ZnS(10-10) (P6_3mc) [4H polytype] on top of Sr3As4(110) (Fdd2) by r2SCAN+rVV10 => interface separation energy 0.67 J/m^2, minimum atom–atom distance between film and substrate 2.49 Å, dipole-induced potential shift at the interface 1.31 eV
Ga(010)/Ta2C(01−11) stack by r2SCAN+rVV10 (remark: this method failed its lab check) => work of interfacial separation per unit area 2.59 J/m^2, metal–substrate work of adhesion Wa (not exceeding 2σ_metal) 2.59 J/m^2, contact angle 16 °
Pd(111) on ZrO2(−111) (baddeleyite structure) by r2SCAN+rVV10 (remark: this method failed a lab check: a work of adhesion's change between two substrates) => work of interfacial separation per unit area 1.32 J/m^2, metal–substrate work of adhesion Wa (not exceeding 2σ_metal) 1.32 J/m^2, contact angle 108 °
Au(111)/SnO2-terminated BaSnO3(001) stack by r2SCAN+rVV10 (remark: this method failed a lab check: a work of adhesion's change between two substrates) => work of interfacial separation per unit area 1.12 J/m^2, metal–substrate work of adhesion Wa (not exceeding 2σ_metal) 1.12 J/m^2, contact angle 95 °